Calculated properties

Randomly placed Si atoms on Co sites in dicobalt silicide [Pnma, orthorhombic] (18% of Co sites or 12.0 defects per 100 total sites, initial magnetic moments parallel) was studied in PBEsol (remark: a cell changed shape, which a film might not allow), where its minimum Si–Si nearest-neighbor distance equals 2.31 Å, its closest Si···Co contact equals 2.16 Å and its minimum Co–Co nearest-neighbor distance equals 2.39 Å.